First-principles data

Within r²SCAN, an Y-for-La substitution (YLa) in FeLa$_{2}$O$_{6}$Sn (R-3, rhombohedral) (site fraction 1/6) (remark: not the ground state) is found to have a calculated widest gap in the density of states around E$_F$ of 1.124 eV and a calculated HOMO-LUMO energy gap ΔE$_{HL}$ of 0.786 eV.
Within GGA-PBEsol, orthorhombic Rh$_3$Cu$_5$ intermetallic (Cmmm) is found to have an E$_f$ of 0.11 eV per atom.